Simulation summary

[HSE06 on r²SCAN geometries] low-density non-crystalline InGaZnO4 (mass density 5.24 g/cm³), O atom (bonded to 2 In and 2 Zn; 3.58 Å from the defect) at interstitial H (charge +1; as a hydroxyl; nearest metals Ga at 2.5 Å, Zn at 2.5 Å, Zn at 2.9 Å, In at 3.1 Å and In at 3.4 Å) (remark: such values missed their lab check; a learned potential made the glass): NQCC C_Q for ¹⁷O = 2.16 MHz